Computed values

Q: What does PET-MAD-S 1.6 (machine-learned potential) give for a (001)-oriented monoclinic MoTaO4 surface [#14] (film thickness 9.9 Å) (remark: doubtful: the cells may differ in a second way, such as a distortion that only some of them made, so their differences needn't come from the stated change)?
A: The surface energy per unit area is 1.19 J/m^2.

Q: What does LDA give for the (100) surface of TiCoSi [Pnma] (12.1 Å film) (remark: doubtful: it includes the strain energy of another functional's geometry)?
A: The surface energy per unit area is 3.08 J/m^2.